| Compound | Symmetry | System | Functional | Remark | Formation energy [eV] |
|---|---|---|---|---|---|
| monoclinic Ti₁₀CuSb₅ (titanium copper antimonide) | C2 | neutral H interstitial defect (Hᵢ), 32-atom cell, from the pure elements | optPBE-vdW | doubtful: it includes the strain energy of another functional's geometry | -0.25 |
| Be2CdZn2Se5 | R3m | neutral Se vacancy (next to 4 Zn), 40-atom cell, from the pure elements | r²SCAN+SOC | doubtful: it includes the strain energy of another functional's geometry | 4.00 |
| monoclinic intermetallic LaSc₃Al₈ | Cm | neutral Al vacancy (V(Al)) (site 4 of 4), 36-atom cell, from the pure elements | r²SCAN+SOC | doubtful: it includes the strain energy of another functional's geometry | 1.99 |
| tetragonal intermetallic TaFePt₂ | P4/mmm | neutral Ta vacancy (V(Ta)), 32-atom cell, from the pure elements | DFT-PBEsol | - | 2.29 |
| monoclinic Y₂Au₂Si₃ (yttrium gold silicide) | P2₁/m | neutral Si vacancy (V(Si)) (6-fold site), 28-atom cell, from the pure elements | DFT-r2SCAN | - | 0.77 |
| monoclinic MgMoF₅ (magnesium molybdenum fluoride) | C2/c | neutral F vacancy (V(F)) (site 1 of 3), 28-atom cell, from the pure elements | DFT-PBEsol | not the ground state; doubtful: the cell isn't fully relaxed | 4.68 |
| monoclinic Hf₂NiSi₂ (hafnium nickel silicide) | C2/m | neutral Hf vacancy (V(Hf)) (8-fold site), 30-atom cell, from the pure elements | r²SCAN+rVV10 | doubtful: it includes the strain energy of another functional's geometry | 4.15 |
| tetragonal intermetallic LaTi₂Rh₂ | I4/mmm | neutral Ti vacancy (V(Ti)), 25-atom cell, from the pure elements | DFT-HSE06 | doubtful: it includes the strain energy of another functional's geometry | 2.41 |
| tetragonal intermetallic Ca₂Pt₄Zn₃Ga | P4̄m2 | neutral Ga antisite on the Pt site (Ga(Pt)) (site 1 of 3), 30-atom cell, from the pure elements | AM05 | doubtful: it includes the strain energy of another functional's geometry | 0.84 |
| TiNb2Ru4Al | R-3m | neutral Nb-on-Ti antisite, 32-atom cell, from the pure elements | DFT-PBEsol | - | 1.29 |
| monoclinic Cd₂Zn₃S₃Se₂ | Cm | neutral Cd antisite on the Zn site (Cd(Zn)) (site 1 of 3), 30-atom cell, from the pure elements | DFT-r2SCAN | - | 0.13 |
| triclinic HfNb₅C₄ (hafnium niobium carbide) | P1̄ | neutral Hf antisite on the Nb site (Hf(Nb)) (site 1 of 3), 30-atom cell, from the pure elements | DFT-HSE06 | doubtful: it includes the strain energy of another functional's geometry | -0.18 |
| Al8NP7 | P-4m2 | neutral P-on-N antisite, 64-atom cell, from the pure elements | DFT (LDA) | doubtful: it includes the strain energy of another functional's geometry | 0.90 |
| CaLaTi2O6 | R32 | neutral Ca-on-La antisite, 40-atom cell, from the pure elements | SevenNet-0 (machine-learned potential) | - | 0.48 |
| PtPd3Ga4 | R3 | neutral Pt vacancy, 32-atom cell, from the pure elements | DFT-r2SCAN | - | 1.82 |
| orthorhombic rubidium metaarsenite | Pbcm | neutral Li interstitial defect (Liᵢ), 32-atom cell, from the pure elements | DFT-HSE06 | doubtful: it includes the strain energy of another functional's geometry | 1.35 |
| orthorhombic MoPd₂Ge₃ (molybdenum palladium germanide) | Pmc2₁ | neutral Mo antisite on the Pd site (Mo(Pd)) (5-fold site), 24-atom cell, from the pure elements | r²SCAN+SOC | doubtful: it includes the strain energy of another functional's geometry | 2.16 |
| orthorhombic Pb₂Sn₂Se₃Te | Pmmm | neutral Te antisite on the Sn site (Te(Sn)), 32-atom cell, from the pure elements | DFT-HSE06 | doubtful: it includes the strain energy of another functional's geometry | 1.71 |
| ZrTi3C2S2 | P3m1 | neutral Zr vacancy, 32-atom cell, from the pure elements | DFT-PBEsol | - | 4.93 |
| trigonal Ba₃InSb₂O₉ | P3̄m1 | neutral O vacancy (V(O)) (next to 1 In and 1 Sb), 45-atom cell, from the pure elements | mBEEF | doubtful: it includes the strain energy of another functional's geometry | 3.74 |
| tetragonal HfNi₄Si₂ (hafnium nickel silicide) | P4₂/mnm | neutral Ni antisite on the Si site (Ni(Si)), 28-atom cell, from the pure elements | DFT-r2SCAN | - | 2.06 |
| hexagonal intermetallic Hf₂Fe₃Sn | P6₃/mmc | neutral Fe antisite on the Sn site (Fe(Sn)), 36-atom cell, from the pure elements | PET-OMat-S (machine-learned potential) | - | 0.22 |
| orthorhombic MgScAlO₄ (magnesium scandium aluminum oxide) | Imma | neutral F interstitial defect (Fᵢ), 28-atom cell, from the pure elements | DFT-r2SCAN | - | 0.95 |
| trigonal SnSi₁₅ (tin silicide) | P3m1 | neutral Si vacancy (V(Si)) (site 8 of 15), 64-atom cell, Sn-rich | DFT-HSE06 | doubtful: it includes the strain energy of another functional's geometry | 3.70 |